H-passivated Si(111) (one H per top-layer Si), recoil ejection of Si from the surface, kick along the outward normal to the Si atom, which has 4 Si-Si bonds to the surface and lies 2.26 Å below the highest atom, 1.15 nm² cell at 0 K | r2SCAN+rVV10 on r2SCAN geometries (remark: the same calculation in r2SCAN missed its lab check on differences between elements' cohesive energies) | frozen-atom removal energy (to take neutral Si far away with every atom frozen): 9.42 eV
bare α-Al2O3(0001), recoil ejection of O from the surface, O bonded to 3 Al atoms of the slab and 0.14 Å lower than the highest atom, initial velocity along the outward normal, 1.37 nm² supercell, T = 0 K | r2SCAN+rVV10 on r2SCAN geometries (remark: not checked against measurements) | frozen-atom removal energy (to take neutral O far away with every atom frozen): 9.49 eV
initially adsorbate-free Cu(111) slab with F added at an areal density of 1.5 nm⁻², recoil ejection of F from the surface, outward normal impulse on an outermost fluorine atom bound to the surface via 3 copper neighbors, 0.66 nm² simulation cell at 0 K | PBEsol on r2SCAN geometries (remark: the same calculation in r2SCAN missed its lab check on differences between elements' cohesive energies) | frozen-atom removal energy (to take neutral F far away with every atom frozen): 4.41 eV
Si0.5Ge0.5(100)-(2×1), with one H on each dimer atom, then modified (added HF: 1.6 per nm²), recoil ejection of F from the surface, kick along the outward normal to the F atom, which has 1 F-Si bond to the surface and lies 0.23 Å below the highest atom, 1.22 nm² cell at 0 K | r2SCAN+rVV10 on r2SCAN geometries (remark: not checked against measurements) | frozen-atom removal energy (to take neutral F far away with every atom frozen): 6.33 eV
initially adsorbate-free TiN(100) slab with O added at an areal density of 5.6 nm⁻², recoil ejection of O from the surface, outward normal impulse on an outermost oxygen atom bound to the surface via 2 titanium neighbors, 0.71 nm² simulation cell at 0 K | r2SCAN (remark: not checked against measurements) | frozen-atom removal energy (to take neutral O far away with every atom frozen): 8.62 eV
rearranged form of amorphous SiO2 with F, recoil ejection of O from the surface, O bonded to 2 Si atoms of the slab and 0.80 Å lower than the highest atom, initial velocity along the outward normal, 1.45 nm² supercell, T = 0 K | PBEsol on r2SCAN geometries (remark: not checked against measurements; a learned potential made the glass) | frozen-atom removal energy (to take neutral O far away with every atom frozen): 9.62 eV
fluorinated monoclinic HfO2(001), with 7.6 bridging F per nm², recoil ejection of O from the surface, O bonded to 2 Hf atoms of the slab and 0.21 Å lower than the highest atom, initial velocity along the outward normal, 1.06 nm² supercell, T = 0 K | PBEsol on r2SCAN geometries (remark: not checked against measurements) | frozen-atom removal energy (to take neutral O far away with every atom frozen): 10.14 eV
β-Si3N4(0001) with 6.0 F and 6.0 NH per nm², recoil ejection of H from the surface, H recoil perpendicular to and away from the surface, site 0.45 Å below the outermost atom, 1 H–N surface bond, cell area 1.50 nm², 0 K | r2SCAN+rVV10 on r2SCAN geometries (remark: not checked against measurements) | frozen-atom removal energy (to take neutral H far away with every atom frozen): 5.05 eV
monolayer of MoS2, then modified (S replaced by O: 2.9 per nm²), recoil ejection of MoO from the surface, kick along the outward normal to the group MoO as a whole with ligands that it shared with its neighbours, which has 4 Mo-S, 1 Mo-O and 2 O-Mo bonds to the surface and whose Mo lies 1.66 Å below the highest atom, 1.40 nm² cell at 0 K | r2SCAN (remark: not checked against measurements) | frozen-atom removal energy (to take neutral MoO far away with every atom frozen): 15.39 eV